Computed values

Calculations on rhombohedral Mg₃Zn₈Al (No. 160) with r²SCAN+D4 yield a density of states within about 0.4 eV of the Fermi energy of 0.274 states/eV per atom.
With HSE06, we obtain for a monoclinic V₄W₅(0 0 1) slab (No. 12) (film 13.0 angstroms in thickness) a work function Φ of 3.4 eV.
Calculations on the (010) surface of Ti3B4 (Immm) (8.1 Å film) with r²SCAN yield an E_surf of 3.8 J m-2.
Calculations on Al-site Ga (next to 6 Al, 3 Co, 4 Ir and 1 Pt) in triclinic Ir₂Co₂PtAl₅ (No. 2) (1 of 15 replaced) with r²SCAN yield a density of states within about 0.4 eV of the Fermi energy of 0.346 states/eV per atom.
Calculations on an orthorhombic WRhPt(1 0 0) slab (No. 44) (film 5.5 angstroms in thickness) with GGA-PBEsol yield an E_surf of 2.9 J m-2.
Calculations on an orthorhombic SrZn₃(1 0 0) slab (No. 59) (film 4.3 angstroms in thickness) with GGA-PBEsol (remark: doubtful) yield a density of states within about 0.2 eV of the Fermi energy of 0.775 states/eV per atom.
With r²SCAN, we obtain for a neutral Ag monovacancy (site 1 of 2) in monoclinic PtNi₂Ag₃O₆ (No. 12) (36-atom simulation cell, with respect to the elemental phases) an energy of formation of 0.7 eV.
Calculations on orthorhombic HfTi₂Ir₂PdZnIn₂ (No. 38) with MS2 yield a density of states within about 0.4 eV of the Fermi energy of 0.511 states/eV per atom.
With GGA-PBEsol, we obtain for monoclinic Na₂ZnTiSSe₃ (No. 8) a volume of 24 Å3/atom.
With HSE06, we obtain for Sr-site Ba in CrB-type SrGe (1 of 16 replaced) a density of states within about 0.4 eV of the Fermi energy of 0.280 states/eV per atom.
Calculations on the (10-10) surface of Ag5Al (P-62m) (12.8 Å film) with r²SCAN yield an avg. NN distance r_NN of 2.778 Å, a film thickness measured between the outermost atomic centers of 11.40 Å and a minimum interatomic distance of 2.715 Å.
With HSE06, we obtain for a rhombohedral Mg₂Zn₃S₃Te₂(112̄0) slab (No. 160) (film 6.1 angstroms in thickness) an E_surf of 0.4 J m-2.